Calculated properties

## gaseous Nb(OEt), name: ethoxoniobium
binary-encounter-Bethe (BEB) theory on Hartree-Fock orbitals with an ωB97M-V threshold results
remark: not checked against measurements; Hartree-Fock's electronic state may differ from DFT's
total electron impact ionisation cross-section at 8 eV: 0.531 Å²
total electron impact ionisation cross-section at 10 eV: 1.41 Å²
total electron impact ionisation cross-section at 12 eV: 2.33 Å²
total electron impact ionisation cross-section at 15 eV: 3.86 Å²
total electron impact ionisation cross-section at 20 eV: 6.46 Å²
total electron impact ionisation cross-section at 30 eV: 9.86 Å²

## one substitutional boron atom on the molybdenum sublattice 0.1 Å beneath the Mo/Si-terminated (110) facet of tetragonal-phase MoSi2, B shifts off the site during geometry optimization
BEEF-vdW on rescaled rev-vdW-DF2 geometries results
remark: the same calculation in rev-vdW-DF2 missed its lab check on pure metals; reference state: metastable, as the impurity lies lower away from the site
solute segregation energy (zero at the corresponding site 4.6 Å deep, negative where this site is more stable): -2.90 eV

## CCN* → C2* + N* on Al/Ni-terminated NiAl(110)
harmonic transition-state theory on r2SCAN+rVV10//rev-vdW-DF2 results
remark: the same calculation in rev-vdW-DF2 missed its lab check on barriers
log10 k_f(200 °C) in s⁻¹: -6.3
log10 k_f(300 °C) in s⁻¹: -3.1
log10 k_f(400 °C) in s⁻¹: -0.9
log10 of the reverse rate constant in s⁻¹ at 300 °C, per site at unit coverages: -7.1

## the gas-phase dissociation MoSCl → MoCl + S
PBE0-D3(BJ)//ωB97X-D3(BJ) results
remark: not checked against measurements
bond dissociation energy at 0 K: 4.31 eV

## the aqueous cleavage of the Si-N bond of SiF3-N(SiH3)2 (a cluster model of silicon nitride) by HF with H3O⁺, 3 further explicit waters, etchant at 1 mol/L, its parts already together, associative path
B3LYP-D4/C-PCM results
remark: this method missed its lab check; ωB97M-V's Si-N barriers are far below those from measured etch rates
free energy rise between the two structures that determine the ωB97M-V barrier (25 °C): 50.6 kJ/mol

## the aqueous half-reaction [MoOF2(OH)(H2O)2] + H⁺ + e⁻ ⇌ [MoF2(OH)2(H2O)2]
ωB97M-V/SMD//B3LYP-D4 with 12 explicit outer waters results
remark: the method's mean absolute error on like measurements is 0.19 V
standard-state reduction potential referenced to SHE: -0.18 V

## Al(N(CH3)2)I* → Al(N(CH3)2)* + I* on the Al/Sc-terminated Al3Sc(111) surface
RPBE//rev-vdW-DF2 results
remark: this method puts whole depositions too far uphill
energy change of the surface reaction, each species adsorbed on its own: -0.14 eV

## Ru(cyclo[CCHCHCHCHCH])(chd)* → Ru(chd)* + cyclo[CCHCHCHCHCH]* on Ru(10-15), chd: 1,3-cyclohexadiene
r2SCAN+rVV10//rev-vdW-DF2 results
remark: this method puts whole depositions too far uphill
energy change of the surface reaction, each species adsorbed on its own: -0.38 eV

## reaction NiI2(g) + e⁻ → NiI(g) + I⁻(g)
r2SCAN-D4//ωB97X-D3(BJ) results
remark: not checked against measurements
0 K thermochemical threshold energy: 0.01 eV

## rock salt AlN with Mg on 8.33% of the cation sites and Si on 8.33% of the cation sites, stress-free, one quasi-random Al40Mg4Si4N48 cell
DFT-LDA results
remark: not checked against measurements
unit-cell parameter a: 4.017 Å

## gas-phase dissociative ionization e⁻ + SH(NEt2) → S(NEt2)⁺ + H + 2 e⁻
B2GP-PLYP-D3(BJ)//ωB97X-D3(BJ) results
remark: not checked against measurements
0 K thermochemical threshold energy: 10.20 eV

## AlN(10-10), with one NH2 on each top Al and one H on each top N, band of the scissor of NH2 bonded to Al and Hf (one mode per cell) at the reacting site after the step N-H* + Hf(NMe2)4 → N-Hf(NMe2)3* + HNMe2, 0.9 nm² cell
r2SCAN+rVV10 results
remark: noisy force constants; the product may have lower forms
harmonic vibrational wavenumber ν̃: 1576 cm⁻¹
harmonic frequency of the deuterated isotopologue (D replacing H): 1155 cm⁻¹

## H interstitial defect in a low-density amorphous InGaZnO4 network (4.75 g cm⁻³), E_F = E_CBM, μ = ½E(H2)
hybrid DFT (HSE06) results
remark: a learned potential made the glass; the activation energy is too high, to judge by measurements
SD over samples of E_f,min + E_m,LR, q = +1: 0.10 eV

## tantalum-doped SnO2 (space group P42/mnm) with 4.17% of the tin substituted (1.1×10²¹ dopant atoms/cm³), neutral dopants in a periodic supercell, undoped r2SCAN lattice parameters, without SOC
HSE06 on r2SCAN geometries results
remark: not checked against measurements
rigid-band Fermi level above the CBM of the pristine host at the same electron density: 1.317 eV
Fermi-level DOS of the undoped crystal in the rigid-band approximation (RBA) at the same electron density n: 1.7e+21 per eV per cm³

## solid In2(C7H17N2O)2(Me)4 (C7H17N2O has SMILES CN(C)CC([O-])CN(C)C), molecular crystal, space group P-1, 1 formula unit per primitive cell, an ordered model of a disordered crystal
r2SCAN+rVV10//rev-vdW-DF2 results
remark: the same calculation in rev-vdW-DF2 missed its lab check on differences between like compounds; melting and decomposition are ignored; a very soft mode may overstate the entropy and pressure
log10 of the 25 °C saturation vapor pressure in Pa: -8.5
log10 of the 150 °C saturation vapor pressure in Pa: -0.9
log10 of the 200 °C saturation vapor pressure in Pa: 1.0
log10 of the 250 °C saturation vapor pressure in Pa: 2.5
sublimation temperature at 1 Torr vapor pressure: 510 K

## Si at the Σ3 (110) twist grain boundary in bcc Mo, most stable site, one solute atom per 0.84 nm²
DFT (r2SCAN) results
shortest Si-Mo distance from the solute: 2.66 Å
QTAIM charge of the Si solute: -0.57 e
site volume of the Si solute from Voronoi tessellation: 15.5 Å³

## adsorbate-free Rh(111), O atom (bonded to Ru) of intact adsorbed RuO4, surface coverage 1.01 nm⁻²
PBEsol ΔSCF on r2SCAN+rVV10 geometries results
remark: not checked against measurements; partly dissociated, with a bond stretched by over 18%; at best metastable, as a reacted form is lower
O 1s core-electron binding energy shift (ΔCEBE) relative to O bound to Ru in an isolated RuO4 molecule once the adsorbate-free substrate's work function is added: -4.43 eV

## a-InGaZnO (In:Ga:Zn = 1:1:4), In atom (bonded to 5 O at 2.00 to 2.29 Å), quenched structure 3, no defects
r2SCAN with semicore states results
remark: such values missed their lab check, which had only other elements; a learned potential made the glass
C_Q(¹¹⁵In): -201 MHz

## interstitial H at the coincidence interface of C54 TiSi2(001) with Ru(0001), one solute per 0.79 nm² of interface, 1:3 commensurate surface cells, twist angle 29.9°, in-plane strains of 2% and 1.4% in Ru, axes chosen so that a < b < c
DFT (PBEsol) results
remark: the same calculation in r2SCAN missed its lab check; an idealized interface, with no sites tried inside the Ru; the conductor would break within itself first
effect of solute on work of separation, per solute atom, Rice-Wang (positive = cohesion-enhancing, negative = embrittling), TiSi2-side fracture surface carrying the solute: -0.55 eV

## gaseous Ru(C2Me2)(CO)4, name: (2-butyne)tetracarbonylruthenium
ωB97X-D3(BJ) results
zero point energy (ZPE): 3.278 eV

## monoclinic hafnium dioxide, diffusion of O-site F via O vacancies, path: the lowest for long-range travel within one plane, charge +1
hybrid DFT (HSE06) results
remark: a rival form or path lies close; not checked against measurements
migration volume (positive if pressure raises the barrier): -0.7 Å³
slope of migration energy vs. tensile biaxial strain in the (001) plane: 8 meV/%
change in migration barrier per unit tensile strain, uniaxial stress along [100]: -15 meV/%

## a-Al2O3 slab with 7.2 surface OH per nm², reaction [C5H7O2]* + MoOCl4 → Cl* + [C5H7O2]MoOCl3* at a full inhibitor layer of acetylacetone (enol) (bound by Hacac + OH* → C5H7O2* + H2O; 3.6 per nm²), 1.11 nm² supercell, gas pressure 10 Pa
transition-state theory on optB88-vdW//r2SCAN+rVV10 results
remark: not checked against measurements; a higher saddle may lie on the way; an unconfirmed saddle; one patch of a glass that a learned potential made; the adsorbed precursor is ionized, so this holds only at about one per cell; the slab has a lower form; with estimated vibrations
log10 of the forward rate constant from the adsorbed state (s⁻¹) at 400 °C: -11.1

## gas-phase ReS homolysis to Re and S
CCSD(T)//ωB97X-D3(BJ) results
remark: not checked against measurements; a ground state's spin is unsure
bond dissociation energy at 0 K: 3.58 eV

## formation of MoI* and I* from MoI2* on the Mo/N-terminated β-Mo2N(001) slab
harmonic transition-state theory on rev-vdW-DF2 results
remark: this method missed its lab check on barriers; the program warned about an electronic state
log10 k_f(200 °C) in s⁻¹: 11.7
log10 k_f(300 °C) in s⁻¹: 11.9
log10 k_f(400 °C) in s⁻¹: 12.0

## otherwise Cl-covered Si(001)-2×1, reaction NH3(g) → NH2* + H* (dissociative adsorption) at the two atoms of one dimer (bare Si and bare Si), 2.36 nm² cell
r2SCAN+rVV10 results
post-reaction bond distance R(N-Si) of the newly formed bond: 1.71 Å
post-reaction bond distance R(H-Si) of the newly formed bond: 1.49 Å

## fourth transition state in the aqueous cleavage of the Si-O bond of Si(NHSiH3)2(OH)-OSiH3 (a cluster model of silicon oxynitride) by H3PO4, 3 further explicit waters, etchant at 1 mol/L, associative path; at this point: 2 H transfers
B3LYP-D4/C-PCM results
silicon–oxygen separation along the bond to the leaving group: 1.719 Å
imag. freq. (abs. value): 436 cm⁻¹

## CF3COOH on an amorphous Si2N2O substrate functionalized with NH2 (1.7/nm²), OH (3.4/nm²) and NH (3.4/nm²), coverage 0.85 per nm², reacted: 1 of its O on 1 Si, 1 of its C on 1 N, inserted into a surface bond, and in the surface 1 Si-N bond opened
rev-vdW-DF2//r2SCAN+rVV10 results
remark: not checked against measurements; one small patch, and a learned potential made the glass; the surface is metastable, as it has a lower form; other products may be lower
E_ads for reactive adsorption from the gas phase (negative if exothermic): -1.13 eV

## gaseous Ru(CO)(CNMe)⁺, doublet, cation of: carbonyl(methyl isocyanide)ruthenium
ωB97M-V//ωB97X-D3(BJ) results
change in electronic energy from doublet to quartet: 0.22 eV

## zinc telluride (No. 216), Ta interstitial defect
r2SCAN+rVV10 with HSE06 band edges results
remark: a lower state may be missing; spin-orbit coupling matters here, and is left out; less sure for a partly filled d or f shell
transition level ε(2+/+) measured from the VBM: 1.27 eV
transition level ε(2+/+) measured down from the CBM: 1.05 eV
transition level ε(+/0) measured from the VBM: 1.77 eV
transition level ε(+/0) measured down from the CBM: 0.56 eV

## zirconium vacancy on the Al/Zr-terminated (001) face of ZrAl in the CrB structure, non-reconstructed surface
DFT (r2SCAN) results
remark: this method missed its lab check on pure metals' adatoms; its lowest form is Al vacancy plus Al on Zr's site; may include the magnetism of the slab's underside; uses lower magnetic states in which it wasn't relaxed; this ideal face wouldn't be stable in equilibrium
E_m∥, migration barrier in the [100] direction: 2.01 eV
E_a of diffusion ∥ [100], formation energy included, stoichiometric crystal at 300 °C: 2.75 eV
hopping barrier along [100] measured from the deepest metastable state on the hop path: 1.46 eV

## β-Si3N4 (P63/m), Rh on Si's site
r2SCAN with HSE06 band edges results
remark: less sure for a partly filled d or f shell; an unsure finite-size correction; the host's gap may be too narrow
transition level ε(2−/4−) measured from the VBM: 4.71 eV
transition level ε(2−/4−) measured down from the CBM: 1.06 eV

## V2HfH4 (No. 88), crystal structure from r2SCAN
LAK + Boltzmann transport with a constant mean free path results
remark: the same calculation in r2SCAN missed its lab check
ordinary Hall effect (OHE) coefficient in a weak a-axis magnetic field at 295 K (negative for electrons): 0.752 ×10⁻¹⁰ m³/C
weak-field ordinary Hall constant at 295 K for a c-axis field (positive if hole-like): -3.68 ×10⁻¹⁰ m³/C
295 K ordinary Hall coeff. (low field, avg. over directions, − for electrons, + for holes): -0.725 ×10⁻¹⁰ m³/C